{"formula": "CuPt", "sg": "P4/mmm, no. 123", "xc": "DFT-PBEsol", "remark": "doubtful: the cell and its end members may not have kept one structure", "mixing energy relative to Cu and Pt in the Fm-3m structure [meV per atom]": -116.4}